Computed values

According to r2SCAN with HSE06 band edges, Pt on Zr's site in HfZrO4 (P-1) (an ordered alloy, in the growth that favours it most, with chemical potentials relative to the elements of 0 eV for Pt and -9.04 eV for Zr) (remark: a lower state may be missing; not checked against measurements) has a formation energy E_f of the defect with charge +2 for a Fermi level at the top of the valence band of 0.15 eV.

At the DFT-HSE06 level, P on Zn's site in zinc-blende ZnS (F-43m) (with the pure elements as reservoirs) (remark: not checked against measurements) shows a formation energy E_f of the defect with charge -2 for a Fermi level at the top of the valence band of 10.35 eV.